ordered GeSe0.25Te0.75 (Pmc21) by r2SCAN+rVV10 => lattice constant a 8.250 Å, lattice constant b 4.250 Å, lattice constant c 12.00 Å, density 5.937 g/cm³, mean distance to the nearest neighbour 2.697 Å, shortest distance from Se to its first shell of neighbours 2.562 Å
Co7Ag (P-6m2) by DFT-PBEsol => lattice constant a 5.048 Å, lattice constant c 4.039 Å, density 9.695 g/cm³, mean distance to the nearest neighbour 2.447 Å, shortest distance from Ag to its first shell of neighbours 2.524 Å, longest distance from Ag to its first shell of neighbours 2.537 Å